| formula | symmetry | case | experiment | method | remark | result |
|---|---|---|---|---|---|---|
| BaHgF2Cl2 | R-3m | - | - | DFT (PBEsol) | - | computed energy band gap 2.36 eV |
| trigonal ordered BaZr0.5Ti0.5S3 | #164 | - | - | DFT (PBEsol) | - | unit-cell parameter a 6.719 Å; c 5.974 Å; density 4.309 g cm⁻³; average nearest-neighbour interatomic distance 2.628 Å; d_min(S–first shell) 2.434 Å; first-shell S bond distance (max.) 2.522 Å |
| trigonal Hf3TaFe8 | #156 | - | - | DFT (PBE) | - | unit-cell parameter a 4.904 Å; c 7.979 Å; density 11.62 g cm⁻³; average nearest-neighbour interatomic distance 2.573 Å |
| SnGeS2Te2 | Pm | - | - | PBE+D3(BJ) | - | formation energy per atom -0.18 eV/atom |
| tetragonal Sr2WTeO8 | #82 | - | - | DFT (PBEsol) | - | computed minimum direct energy gap 3.049 eV |
| tetragonal Cd4SnSe5 | #139 | - | - | PET-OMat-S (machine-learned potential) | - | formation energy per atom -0.47 eV/atom |
| monoclinic TiGe3O8 | #12 | constrained to the SnGe3O8 lattice | - | rev-vdW-DF2 | - | computed energy band gap 1.46 eV |
| WMo2S6 | - | sheet, +1.6% biaxial strain in its plane | - | GFN1-xTB (tight binding) | - | E(ε) − E(0) 5.595 meV atom⁻¹; mean in-plane 2D stress (positive = tensile) 1.776 N/m |
| tetragonal VF2 (vanadium difluoride) | #136 | -0.5% biaxial strain parallel to (001) | - | DFT (PBE) | - | harmonic average of the effective mass of holes over crystal directions 3.314 mₑ; largest single-site spin moment (m_max) 2.698 μ_B; E(ε) − E(0) 0.446 meV atom⁻¹; half-trace of the in-plane stress tensor (compression negative) -0.691 GPa |
| monoclinic ordered Si0.25Ge0.75O2 | #5 | +2% uniaxial strain parallel to [010] | - | DFT (r2SCAN) | - | unit-cell parameter a 7.013 Å; unit-cell edge length b 7.183 Å; c 7.007 Å; density 3.518 g cm⁻³; average nearest-neighbour interatomic distance 1.694 Å; d_min(O–first shell) 1.622 Å |
| MoReTe4 | P-6m2 | - | - | rev-vdW-DF2 | - | mean atomic volume 25.5 Å³/atom |
| tetragonal Pb3SnSTe3 | #123 | - | - | SevenNet-l3i5 (machine-learned potential) | - | mean atomic volume 32.8 Å³/atom |
| orthorhombic rhodium monogermanide | - | - | - | DFT (PBE) | - | electronic DOS in a window of about ±0.2 eV centered on the Fermi energy 0.480 states/eV per atom |
| rhombohedral Ba2Ca3FeAl8 | #160 | - | - | DFT (PBE) | - | mean atomic volume 24.2 Å³/atom |
| monoclinic Pt2VPdGe2Si2 | #6 | - | - | MACE-MPA-0 (machine-learned potential) | - | formation energy per atom -0.45 eV/atom |
| PdNi7Ge7Si | Pm | -1.6% biaxial strain in the (001) plane | - | DFT (PBE) | - | unit-cell parameter a 5.297 Å; unit-cell edge length b 3.452 Å; c 12.01 Å; density 7.968 g cm⁻³; average nearest-neighbour interatomic distance 2.355 Å; d_min(Ni–first shell) 2.280 Å |
| hexagonal ordered Zr2In0.5Al0.5C | #187 | - | - | DFT (PBE) | - | formation energy per atom -0.74 eV/atom |
| Ag2PdBr4 | P4/mmm | - | - | DFT (PBEsol) | without LO-TO splitting | ω_max(Γ) 272 cm^-1 |
| HfTiTe4 | P-3m1 | -1.5% uniaxial strain along [11-20], other dimensions held | - | PBE+D3(BJ) | - | average nearest-neighbour interatomic distance 2.802 Å; d_min(Ti–first shell) 2.755 Å; first-shell Ti bond distance (max.) 2.766 Å |
| AgCuCd | Imma | +1.5% uniaxial strain along [001], other dimensions held | - | DFT (PBEsol) | - | electronic DOS in a window of about ±0.2 eV centered on the Fermi energy 0.348 states/eV per atom; E(ε) − E(0) 1.346 meV atom⁻¹; axial stress under uniaxial loading (tensile positive) 1.851 GPa |
| Pb2FeNbO6 | P4/mmm | -2% uniaxial strain along [001] | unstrained PbNb0.5Fe0.5O3 (alloy, rhombohedral perovskite, R3m): density = 8.47 g/cm³ (ceramic, 298 K, X-ray density, X-ray diffraction) | DFT (PBE) | not the ground state | unit-cell parameter a 4.007 Å; c 8.039 Å; density 8.482 g cm⁻³; average nearest-neighbour interatomic distance 2.127 Å; d_min(Fe–first shell) 2.003 Å; first-shell Fe bond distance (max.) 2.046 Å |
| orthorhombic AgCuZrS3 | #63 | - | - | DFT (PBE) | - | formation energy per atom -0.80 eV/atom |
| hexagonal V3SeI7 | #186 | under 2 GPa | - | PBE+D3(BJ) | - | unit-cell parameter a 7.259 Å; c 12.65 Å; density 6.446 g cm⁻³; average nearest-neighbour interatomic distance 2.602 Å; ⟨d⟩ from the V site to its 8 NNs 2.724 Å |
| SnCdO2 | P21/m | - | - | PBE+D3(BJ) | - | density 6.380 g cm⁻³; average nearest-neighbour interatomic distance 2.134 Å; unit-cell parameter a 5.083 Å; unit-cell edge length b 3.514 Å; c 7.791 Å; angle β between the conventional lattice vectors a and c 100.2 deg |